Simulation summary

α-cristobalite SiO2(101) with 4.9 single silanols per nm², etch step (*O)SiF(CH3)2 + HCl(g) → *OH + SiClF(CH3)2(g) (HCl breaking the last Si-O back bond), 1.63 nm² cell by r2SCAN+rVV10 (remark: not checked against measurements) -> binding energy of the reactant to the surface (negative if bound) -0.39 eV, relative energy of the separated products (separated reactants = 0) 0.44 eV, adsorbed product complex energy with respect to the isolated reactants -0.07 eV, E_des of the gaseous product 0.51 eV
Ge(100)-(2×1):H,SH in which every dimer carries one SH and one H and every SH sits on the same side of the row, etch step (*Ge)2(*GeH)Ge(SH) + H2O(g) → (*Ge)2(*GeH)Ge(OH) + H2S(g) (H2O replacing SH), one Ge atom whose starting neighbours are S at 2.26, Ge at 2.45, Ge at 2.46 and Ge at 2.50 Å, A = 1.28 nm² by r2SCAN+rVV10 (remark: not checked against measurements) -> initial-state adsorption energy E_ads (negative values indicate binding) -0.44 eV, ΔEr from isolated reactants to desorbed products 0.49 eV, ΔE_rxn (separated reactants → separated products, most favourable site found) 0.40 eV, final-state energy before desorption, relative to the separated reactants 0.19 eV, E_des(product) 0.30 eV